{"compound": "gaseous TiF3(NH3)", "system": "name: amminetrifluorotitanium", "method": "binary-encounter-Bethe (BEB) theory on Hartree-Fock orbitals with an ωB97M-V threshold", "remark": "not checked against measurements; Hartree-Fock's electronic state may differ from DFT's", "maximum of the total ionization cross section σ_ion(E) for electron collisions [Å²]": 8.58, "incident electron energy at maximum ionization cross section [eV]": 110}
{"compound": "gaseous WSF2", "system": "name: difluorosulfidotungsten", "method": "binary-encounter-Bethe (BEB) theory on Hartree-Fock orbitals with an ωB97M-V threshold", "remark": "not checked against measurements; Hartree-Fock's electronic state may differ from DFT's", "maximum of the total ionization cross section σ_ion(E) for electron collisions [Å²]": 9.65, "incident electron energy at maximum ionization cross section [eV]": 80}
{"compound": "gaseous WOI2", "system": "name: diiodooxotungsten", "method": "binary-encounter-Bethe (BEB) theory on Hartree-Fock orbitals with an ωB97M-V threshold", "remark": "not checked against measurements; its ionization threshold is unsure; Hartree-Fock's electronic state may differ from DFT's", "maximum of the total ionization cross section σ_ion(E) for electron collisions [Å²]": 15.0, "incident electron energy at maximum ionization cross section [eV]": 63}
{"compound": "gaseous MgCp(SMe)", "system": "name: (cyclopentadienyl)(methanethiolato)magnesium", "method": "binary-encounter-Bethe (BEB) theory on Hartree-Fock orbitals with an ωB97M-V threshold", "remark": "not checked against measurements", "maximum of the total ionization cross section σ_ion(E) for electron collisions [Å²]": 20.2, "incident electron energy at maximum ionization cross section [eV]": 66}
{"compound": "gaseous SiMe2(SMe)", "system": "name: (methanethiolato)dimethylsilicon", "method": "binary-encounter-Bethe (BEB) theory on Hartree-Fock orbitals with an ωB97M-V threshold", "remark": "not checked against measurements", "maximum of the total ionization cross section σ_ion(E) for electron collisions [Å²]": 16.1, "incident electron energy at maximum ionization cross section [eV]": 66}
{"compound": "gaseous SeCl2", "system": "name: selenium dichloride", "method": "binary-encounter-Bethe (BEB) theory on Hartree-Fock orbitals with an ωB97M-V threshold", "remark": "not checked against measurements", "maximum of the total ionization cross section σ_ion(E) for electron collisions [Å²]": 10.1, "incident electron energy at maximum ionization cross section [eV]": 66}
{"compound": "gaseous NbF2", "system": "name: niobium difluoride", "method": "binary-encounter-Bethe (BEB) theory on Hartree-Fock orbitals with an ωB97M-V threshold", "remark": "not checked against measurements; Hartree-Fock's electronic state may differ from DFT's", "maximum of the total ionization cross section σ_ion(E) for electron collisions [Å²]": 6.33, "incident electron energy at maximum ionization cross section [eV]": 94}
{"compound": "gaseous Al(allyl)", "system": "name: (allyl)aluminium", "method": "binary-encounter-Bethe (BEB) theory on Hartree-Fock orbitals with an ωB97M-V threshold", "remark": "not checked against measurements", "maximum of the total ionization cross section σ_ion(E) for electron collisions [Å²]": 11.2, "incident electron energy at maximum ionization cross section [eV]": 61}
{"compound": "gaseous SbO2Cl", "system": "name: chlorodioxoantimony", "method": "binary-encounter-Bethe (BEB) theory on Hartree-Fock orbitals with an ωB97M-V threshold", "remark": "not checked against measurements", "maximum of the total ionization cross section σ_ion(E) for electron collisions [Å²]": 8.78, "incident electron energy at maximum ionization cross section [eV]": 83}
{"compound": "gaseous GeH3I", "system": "name: iodogermane", "method": "binary-encounter-Bethe (BEB) theory on Hartree-Fock orbitals with an ωB97M-V threshold", "remark": "not checked against measurements", "maximum of the total ionization cross section σ_ion(E) for electron collisions [Å²]": 10.3, "incident electron energy at maximum ionization cross section [eV]": 54}
{"compound": "gaseous SiI3", "system": "name: triiodosilyl radical", "method": "binary-encounter-Bethe (BEB) theory on Hartree-Fock orbitals with an ωB97M-V threshold", "remark": "not checked against measurements", "maximum of the total ionization cross section σ_ion(E) for electron collisions [Å²]": 18.5, "incident electron energy at maximum ionization cross section [eV]": 54}
{"compound": "gaseous GeCl3(OMe)", "system": "name: trichloro(methoxy)germane", "method": "binary-encounter-Bethe (BEB) theory on Hartree-Fock orbitals with an ωB97M-V threshold", "remark": "not checked against measurements", "maximum of the total ionization cross section σ_ion(E) for electron collisions [Å²]": 15.3, "incident electron energy at maximum ionization cross section [eV]": 76}
{"compound": "gaseous (SiH3)2O", "system": "name: disiloxane", "method": "binary-encounter-Bethe (BEB) theory on Hartree-Fock orbitals with an ωB97M-V threshold", "remark": "not checked against measurements", "maximum of the total ionization cross section σ_ion(E) for electron collisions [Å²]": 9.23, "incident electron energy at maximum ionization cross section [eV]": 70}
{"compound": "gaseous InBr3(CO)", "system": "name: tribromo(carbonyl)indium", "method": "binary-encounter-Bethe (BEB) theory on Hartree-Fock orbitals with an ωB97M-V threshold", "remark": "not checked against measurements", "maximum of the total ionization cross section σ_ion(E) for electron collisions [Å²]": 17.6, "incident electron energy at maximum ionization cross section [eV]": 68}
{"compound": "gaseous MnMe(CO)", "system": "name: carbonyl(methyl)manganese", "method": "binary-encounter-Bethe (BEB) theory on Hartree-Fock orbitals with an ωB97M-V threshold", "remark": "not checked against measurements; Hartree-Fock's electronic state may differ from DFT's; a structure keeps a stray imaginary mode", "maximum of the total ionization cross section σ_ion(E) for electron collisions [Å²]": 9.17, "incident electron energy at maximum ionization cross section [eV]": 82}
{"compound": "gaseous SiI(NMe2)2", "system": "name: bis(dimethylamido)iodosilicon", "method": "binary-encounter-Bethe (BEB) theory on Hartree-Fock orbitals with an ωB97M-V threshold", "remark": "not checked against measurements", "maximum of the total ionization cross section σ_ion(E) for electron collisions [Å²]": 23.3, "incident electron energy at maximum ionization cross section [eV]": 69}
{"compound": "gaseous C2H5I", "system": "name: iodoethane", "method": "binary-encounter-Bethe (BEB) theory on Hartree-Fock orbitals with an ωB97M-V threshold", "remark": "not checked against measurements", "maximum of the total ionization cross section σ_ion(E) for electron collisions [Å²]": 11.1, "incident electron energy at maximum ionization cross section [eV]": 62}
{"compound": "gaseous CF3CF2CHF2", "system": "name: 1,1,1,2,2,3,3-heptafluoropropane", "method": "binary-encounter-Bethe (BEB) theory on Hartree-Fock orbitals with an ωB97M-V threshold", "remark": "its ionization threshold is unsure", "maximum of the total ionization cross section σ_ion(E) for electron collisions [Å²]": 10.6}
{"compound": "gaseous SiMe2F(NHSiMe3)", "system": "name: fluorodimethyl(trimethylsilylamino)silane", "method": "binary-encounter-Bethe (BEB) theory on Hartree-Fock orbitals with an ωB97M-V threshold", "remark": "not checked against measurements", "maximum of the total ionization cross section σ_ion(E) for electron collisions [Å²]": 22.8, "incident electron energy at maximum ionization cross section [eV]": 76}
{"compound": "gaseous GeMe3(NSi2H6)", "system": "name: (disilylamino)trimethylgermane", "method": "binary-encounter-Bethe (BEB) theory on Hartree-Fock orbitals with an ωB97M-V threshold", "remark": "not checked against measurements", "maximum of the total ionization cross section σ_ion(E) for electron collisions [Å²]": 21.7, "incident electron energy at maximum ionization cross section [eV]": 69}
{"compound": "gaseous HfCpF2", "system": "name: (cyclopentadienyl)difluorohafnium", "method": "binary-encounter-Bethe (BEB) theory on Hartree-Fock orbitals with an ωB97M-V threshold", "remark": "not checked against measurements; Hartree-Fock's electronic state may differ from DFT's", "maximum of the total ionization cross section σ_ion(E) for electron collisions [Å²]": 15.7, "incident electron energy at maximum ionization cross section [eV]": 83}
{"compound": "gaseous SiCl3(NEt2)", "system": "name: trichloro(diethylamino)silane", "method": "binary-encounter-Bethe (BEB) theory on Hartree-Fock orbitals with an ωB97M-V threshold", "remark": "not checked against measurements", "maximum of the total ionization cross section σ_ion(E) for electron collisions [Å²]": 23.6, "incident electron energy at maximum ionization cross section [eV]": 74}
{"compound": "gaseous GeFCl2", "system": "name: dichlorofluorogermyl radical", "method": "binary-encounter-Bethe (BEB) theory on Hartree-Fock orbitals with an ωB97M-V threshold", "maximum of the total ionization cross section σ_ion(E) for electron collisions [Å²]": 9.41}
{"compound": "gaseous PbI2", "system": "name: lead diiodide", "method": "binary-encounter-Bethe (BEB) theory on Hartree-Fock orbitals with an ωB97M-V threshold", "remark": "not checked against measurements; too low, as an outer core shell is left out", "maximum of the total ionization cross section σ_ion(E) for electron collisions [Å²]": 15.4, "incident electron energy at maximum ionization cross section [eV]": 50}
{"compound": "gaseous Al(SH)", "system": "name: (sulfanyl)aluminium", "method": "binary-encounter-Bethe (BEB) theory on Hartree-Fock orbitals with an ωB97M-V threshold", "remark": "not checked against measurements", "maximum of the total ionization cross section σ_ion(E) for electron collisions [Å²]": 8.08, "incident electron energy at maximum ionization cross section [eV]": 51}
{"compound": "gaseous SiO(OH)2", "system": "name: dihydroxooxosilicon", "method": "binary-encounter-Bethe (BEB) theory on Hartree-Fock orbitals with an ωB97M-V threshold", "remark": "not checked against measurements", "maximum of the total ionization cross section σ_ion(E) for electron collisions [Å²]": 7.38, "incident electron energy at maximum ionization cross section [eV]": 92}
{"compound": "gaseous GeFCl3", "system": "name: trichlorofluorogermane", "method": "binary-encounter-Bethe (BEB) theory on Hartree-Fock orbitals with an ωB97M-V threshold", "maximum of the total ionization cross section σ_ion(E) for electron collisions [Å²]": 11.7}
{"compound": "gaseous Ru(allyl)Br(CO)2", "system": "name: (allyl)bromodicarbonylruthenium", "method": "binary-encounter-Bethe (BEB) theory on Hartree-Fock orbitals with an ωB97M-V threshold", "remark": "not checked against measurements; Hartree-Fock's electronic state may differ from DFT's", "maximum of the total ionization cross section σ_ion(E) for electron collisions [Å²]": 20.7, "incident electron energy at maximum ionization cross section [eV]": 78}
{"compound": "gaseous TeHPh", "system": "name: hydrido(phenyl)tellurium", "method": "binary-encounter-Bethe (BEB) theory on Hartree-Fock orbitals with an ωB97M-V threshold", "remark": "not checked against measurements", "maximum of the total ionization cross section σ_ion(E) for electron collisions [Å²]": 18.0, "incident electron energy at maximum ionization cross section [eV]": 66}
{"compound": "gaseous VH3", "system": "name: vanadium trihydride", "method": "binary-encounter-Bethe (BEB) theory on Hartree-Fock orbitals with an ωB97M-V threshold", "remark": "not checked against measurements; its ionization threshold is unsure; Hartree-Fock's electronic state may differ from DFT's", "maximum of the total ionization cross section σ_ion(E) for electron collisions [Å²]": 5.54, "incident electron energy at maximum ionization cross section [eV]": 62}
{"compound": "gaseous ScOF", "system": "name: fluorooxoscandium", "method": "binary-encounter-Bethe (BEB) theory on Hartree-Fock orbitals with an ωB97M-V threshold", "remark": "not checked against measurements; Hartree-Fock's electronic state may differ from DFT's", "maximum of the total ionization cross section σ_ion(E) for electron collisions [Å²]": 6.57, "incident electron energy at maximum ionization cross section [eV]": 92}
{"compound": "gaseous HfCl3(NHMe)", "system": "name: trichloro(methylamido)hafnium", "method": "binary-encounter-Bethe (BEB) theory on Hartree-Fock orbitals with an ωB97M-V threshold", "remark": "not checked against measurements; Hartree-Fock's electronic state may differ from DFT's", "maximum of the total ionization cross section σ_ion(E) for electron collisions [Å²]": 17.4, "incident electron energy at maximum ionization cross section [eV]": 74}